DFT results

crystal  symmetry  expt.  method  superconducting critical temperature Tc from the isotropic Eliashberg equations [K]
hexagonal LaMg2  P6_3/mmc  LaMg2 (C15, Fd-3m): superconducting temperature 1.05 K  isotropic Eliashberg theory in PBEsol  5.7